Crystal; Space group; Functional; Remark; Highest phonon wavenumber at q = 0 (without LO–TO splitting) [cm⁻¹]
MgSc2GeO6; P-3m1; DFT (r2SCAN); without LO-TO splitting; 808
V2CIn; P63/mmc; PET-OMat-S (machine-learned potential); without LO-TO splitting; 658